Computed values

The (11-20) facet of Li2ZnSi3 in P3m1 (8.1 Å slab) was studied in GGA-PBE, where its surface energy σ equals 0.76 J/m².

Within MACE-MPA-0+D3(BJ) (machine-learned potential), the (0 0 1) facet of muriate of potash (9.4 Å slab) is found to have a surface energy σ of 0.24 J/m². When it is measured, the surface energy is 0.11 J/m² ((001) face, extrapolated to 0 K, cleavage or contact angle).

The (1 0 0) facet of SnSi2CGe2 in Imm2 (7.7 Å slab) was studied in PET-OMAD-S (machine-learned potential), where its surface energy σ equals 1.20 J/m².

Within BLYP+D3, the (0 1 0) facet of InAlN2 in Cm (6.6 Å slab) (remark: doubtful: it includes the strain energy of another functional's geometry) is found to have a surface energy σ of 1.90 J/m².

Within SCAN, the (100) surface of RbAuI3 in C2/m (11.7 Å film) (remark: doubtful: it includes the strain energy of another functional's geometry) is found to have a surface energy σ of 0.13 J/m².

The (1 1 0) facet of IrNi2Cu in Pmmm (4.2 Å slab) was studied in GGA-PBE, where its surface energy σ equals 1.86 J/m².

The (11-20) surface of Tl2VCS in P-6m2 (6.9 Å film) was studied in GGA-PBEsol, where its surface energy σ equals 0.30 J/m².

The (1 0 0) facet of CrPAs in C2/m (7.3 Å slab) was studied in r²SCAN (remark: doubtful: it includes the strain energy of another functional's geometry), where its surface energy σ equals 1.32 J/m².